Simulation summary

Compound  Case  Theory  Remark  Number of contacts from film Ga to electrode Al, normalized by interface area [per nm²]  Closest Ga(film)···Al(electrode) contact [angstrom]  Mean interfacial bond length between film Ga and electrode Al [angstrom]
wurtzite GaN(0001) thin-film capacitor with its top and bottom Al(111) electrodes shorted together  8 cation planes thick, fcc Al strained to fit the film, single domain, at the interface that the polarization points toward  r2SCAN+rVV10  not checked against measurements; an electrode reconstructed; an interface reacted  11.4  2.65  2.68